Computed values

compound, case, method, "Q_Bader(K), q = -1 [e]"
MgO, point defect K_{Mg}, DFT (r2SCAN), 0.69